r2SCAN+DMFT at 600 K with a fixed double counting run on CsK2Fe8Te8 (space group Immm), double counting: fixed, bands: r2scan, kelvin: 600 finished: resistivity change with the assumed scattering rate scaled by 0.1 = 2 %, S²σ (paramagnetic, DMFT, T = 600 K) = 0.1 μW/(cm K²), electronic contribution to the thermal conductivity of the paramagnetic phase at 600 K (DMFT) = 1.4 W m-1 K-1